Computed values

With PET-MAD-S 1.6 (machine-learned potential), we obtain for Cd3S2Se4Zn3 (P3m1) a lowest optical phonon at the zone centre (negative if imaginary) of 25.26 cm⁻¹.
Calculations on Hg3Mn4S3Te4 (R3m) with PET-OMat-S (machine-learned potential) yield an elastic constant C44 of 11.43 GPa, a Poisson's ratio (Hill average) of 0.359, a longitudinal speed of sound in a polycrystal of 3.102 km/s, a transverse speed of sound in a polycrystal of 1.457 km/s and an elastic Debye temperature of 157.9 K.